First-principles data

Calculations on monoclinic AlScY2O6 [P2_1/c, No. 14] (at 300 K) with r2SCAN meta-GGA yield a cutoff frequency for 50% of the phonon heat transport of 72 cm-1 and a cutoff frequency for 90% of the phonon heat transport of 240 cm-1. Calculations on trigonal IrAlLaO6 [P-31c, No. 163] (at 300 K) with r2SCAN meta-GGA yield a cutoff frequency for 50% of the phonon heat transport of 62 cm-1 and a cutoff frequency for 90% of the phonon heat transport of 166 cm-1. Calculations on orthorhombic Ca4AsNTe [Cmcm, No. 63] (at 300 K) with r²SCAN+rVV10 yield a cutoff frequency for 50% of the phonon heat transport of 45 cm-1 and a cutoff frequency for 90% of the phonon heat transport of 378 cm-1. Calculations on tetragonal SnIn2ZnSb4 [I-42m, No. 121] (at 300 K) with r²SCAN+rVV10 yield a cutoff frequency for 50% of the phonon heat transport of 30 cm-1 and a cutoff frequency for 90% of the phonon heat transport of 69 cm-1. Calculations on orthorhombic AuNa2RbO2 [Pnnm, No. 58] (at 300 K) with r2SCAN meta-GGA yield a cutoff frequency for 50% of the phonon heat transport of 37 cm-1 and a cutoff frequency for 90% of the phonon heat transport of 188 cm-1. With r2SCAN meta-GGA, we obtain for Pt2Mo-type Ni2V (at 300 K) a cutoff frequency for 50% of the phonon heat transport of 156 cm-1 and a cutoff frequency for 90% of the phonon heat transport of 237 cm-1. Calculations on cubic Cr4CuAgSe8 [F-43m, No. 216] (at 300 K) with r2SCAN meta-GGA yield a cutoff frequency for 50% of the phonon heat transport of 34 cm-1 and a cutoff frequency for 90% of the phonon heat transport of 105 cm-1. Calculations on mullite-type Al5O9B (at 600 K) with r2SCAN meta-GGA yield a cutoff frequency for 50% of the phonon heat transport of 90 cm-1 and a cutoff frequency for 90% of the phonon heat transport of 367 cm-1. Calculations on Ag2B2SeS3 [C2] (at 300 K) with r2SCAN meta-GGA yield a cutoff frequency for 50% of the phonon heat transport of 47 cm-1 and a cutoff frequency for 90% of the phonon heat transport of 296 cm-1. With r²SCAN+rVV10, we obtain for orthorhombic Sr2GeSe2S2 [Ama2, No. 40] (at 300 K) a cutoff frequency for 50% of the phonon heat transport of 32 cm-1 and a cutoff frequency for 90% of the phonon heat transport of 99 cm-1. With r2SCAN meta-GGA, we obtain for TiSn(PO4)2 [P21/m] (at 300 K) a cutoff frequency for 50% of the phonon heat transport of 58 cm-1 and a cutoff frequency for 90% of the phonon heat transport of 265 cm-1. With r²SCAN+rVV10, we obtain for rhombohedral ZrNCl [R-3m, No. 166] (at 300 K) a cutoff frequency for 50% of the phonon heat transport of 87 cm-1 and a cutoff frequency for 90% of the phonon heat transport of 199 cm-1. With r²SCAN+rVV10, we obtain for tetragonal In2AsP [P-4m2, No. 115] (at 300 K) a cutoff frequency for 50% of the phonon heat transport of 36 cm-1 and a cutoff frequency for 90% of the phonon heat transport of 65 cm-1. With r2SCAN meta-GGA, we obtain for Ho3TaO7 [C2221] (at 300 K) a cutoff frequency for 50% of the phonon heat transport of 42 cm-1 and a cutoff frequency for 90% of the phonon heat transport of 176 cm-1. With r2SCAN meta-GGA, we obtain for monoclinic AuSrO2 [C2/m, No. 12] (at 600 K) a cutoff frequency for 50% of the phonon heat transport of 51 cm-1 and a cutoff frequency for 90% of the phonon heat transport of 182 cm-1. With r²SCAN+rVV10, we obtain for rhombohedral ZnCd4Se5 [R3m, No. 160] (at 300 K) a cutoff frequency for 50% of the phonon heat transport of 29 cm-1 and a cutoff frequency for 90% of the phonon heat transport of 71 cm-1. With r2SCAN meta-GGA, we obtain for rhombohedral HoRbO2 [R-3m, No. 166] (at 300 K) a cutoff frequency for 50% of the phonon heat transport of 84 cm-1 and a cutoff frequency for 90% of the phonon heat transport of 156 cm-1. Calculations on stannite SnFeCu2S4 (at 300 K) with r2SCAN meta-GGA yield a cutoff frequency for 50% of the phonon heat transport of 40 cm-1 and a cutoff frequency for 90% of the phonon heat transport of 69 cm-1. With r2SCAN meta-GGA, we obtain for tetragonal MoAl2O6 [P4_2/mnm, No. 136] (at 600 K) a cutoff frequency for 50% of the phonon heat transport of 111 cm-1 and a cutoff frequency for 90% of the phonon heat transport of 331 cm-1. Calculations on BaPd2O3 [I41/amd] (at 300 K) with r2SCAN meta-GGA yield a cutoff frequency for 50% of the phonon heat transport of 90 cm-1 and a cutoff frequency for 90% of the phonon heat transport of 285 cm-1. With r²SCAN+rVV10, we obtain for 3R-MoTe2 (at 300 K) a cutoff frequency for 50% of the phonon heat transport of 52 cm-1 and a cutoff frequency for 90% of the phonon heat transport of 92 cm-1. Calculations on triclinic Ba2PN3 [P-1, No. 2] (at 600 K) with r2SCAN meta-GGA yield a cutoff frequency for 50% of the phonon heat transport of 48 cm-1 and a cutoff frequency for 90% of the phonon heat transport of 620 cm-1. Calculations on YScO3 [P63cm] (at 300 K) with r2SCAN meta-GGA yield a cutoff frequency for 50% of the phonon heat transport of 68 cm-1 and a cutoff frequency for 90% of the phonon heat transport of 188 cm-1. With r2SCAN meta-GGA, we obtain for monoclinic Pr3Si2S8I [C2/c, No. 15] (at 300 K) a cutoff frequency for 50% of the phonon heat transport of 33 cm-1 and a cutoff frequency for 90% of the phonon heat transport of 114 cm-1. With r2SCAN meta-GGA, we obtain for rhombohedral TiMn3S6 [R3, No. 146] (at 300 K) a cutoff frequency for 50% of the phonon heat transport of 58 cm-1 and a cutoff frequency for 90% of the phonon heat transport of 141 cm-1. Calculations on Ag2Al2Te3S [C2] (at 300 K) with r²SCAN+rVV10 yield a cutoff frequency for 50% of the phonon heat transport of 22 cm-1 and a cutoff frequency for 90% of the phonon heat transport of 101 cm-1. With r2SCAN meta-GGA, we obtain for pyrite-type RuSe2 (at 600 K) a cutoff frequency for 50% of the phonon heat transport of 104 cm-1 and a cutoff frequency for 90% of the phonon heat transport of 188 cm-1. With r2SCAN meta-GGA, we obtain for HfF4 [P21/c] (at 300 K) a cutoff frequency for 50% of the phonon heat transport of 59 cm-1 and a cutoff frequency for 90% of the phonon heat transport of 159 cm-1. With r2SCAN meta-GGA, we obtain for trigonal IrScBiO6 [P-31c, No. 163] (at 600 K) a cutoff frequency for 50% of the phonon heat transport of 52 cm-1 and a cutoff frequency for 90% of the phonon heat transport of 423 cm-1. With r2SCAN meta-GGA, we obtain for tetragonal SnZn2GeP4 [I-4, No. 82] (at 600 K) a cutoff frequency for 50% of the phonon heat transport of 53 cm-1 and a cutoff frequency for 90% of the phonon heat transport of 91 cm-1. With r2SCAN meta-GGA, we obtain for tetragonal CdMgGe2P4 [I-4, No. 82] (at 300 K) a cutoff frequency for 50% of the phonon heat transport of 41 cm-1 and a cutoff frequency for 90% of the phonon heat transport of 116 cm-1. With r²SCAN+rVV10, we obtain for ZrTe5 [Cmcm] (at 300 K) a cutoff frequency for 50% of the phonon heat transport of 35 cm-1 and a cutoff frequency for 90% of the phonon heat transport of 94 cm-1.